DFT results

β-Mo2N(001)/cubic InP(100)
functional: r²SCAN+rVV10
shortest nearest-neighbor distance across the interface: 2.51 Å
interfacial dipole energy: -1.96 eV

cubic TiN(100)/rhombohedral KBrO3(11-20)
functional: r²SCAN+rVV10
shortest nearest-neighbor distance across the interface: 1.65 Å
interfacial dipole energy: -1.83 eV

fcc Ag(111)/Ruddlesden-Popper Ba2ZrS4(001)
functional: r²SCAN+rVV10
shortest nearest-neighbor distance across the interface: 2.67 Å
interfacial dipole energy: 1.48 eV

P6/mmm ScB2(10-11) on P-4m2 AlInP2(100) [zincblende (110)], fit 2
functional: r²SCAN+rVV10
shortest nearest-neighbor distance across the interface: 1.96 Å
interfacial dipole energy: -0.750 eV

δ-Ni2Si(101)/hexagonal WS2(0001)
functional: r²SCAN+rVV10
shortest nearest-neighbor distance across the interface: 2.14 Å
interfacial dipole energy: 0.362 eV

P6/mmm YSi2(10-10) on F-43m GaP(110)
functional: r²SCAN+rVV10
shortest nearest-neighbor distance across the interface: 2.31 Å
interfacial dipole energy: -0.156 eV

fluorite-type NiSi2(110)/cubic BP(110)
functional: r²SCAN+rVV10
shortest nearest-neighbor distance across the interface: 2.02 Å
interfacial dipole energy: -0.475 eV

tetragonal TaO2(100)/cubic Dy2O3(110)
functional: r²SCAN+rVV10
shortest nearest-neighbor distance across the interface: 1.86 Å
interfacial dipole energy: 2.49 eV

Pm-3m TmIn3(110) on Pnma YScO3(100)
functional: r²SCAN+rVV10
shortest nearest-neighbor distance across the interface: 2.14 Å
interfacial dipole energy: 0.961 eV

hexagonal Ti2InN(0001)/hexagonal CaIn2P2(0001)
functional: r²SCAN+rVV10
shortest nearest-neighbor distance across the interface: 2.80 Å
interfacial dipole energy: 0.292 eV

Pnnm Pd2B(010) on I-42m Cu2CdGeTe4(001)
functional: r²SCAN+rVV10
shortest nearest-neighbor distance across the interface: 2.03 Å
interfacial dipole energy: -0.0107 eV

hexagonal Nb2AlC(0001)/trigonal SrSb2O6(11-20)
functional: r²SCAN+rVV10
shortest nearest-neighbor distance across the interface: 2.05 Å
interfacial dipole energy: 0.000788 eV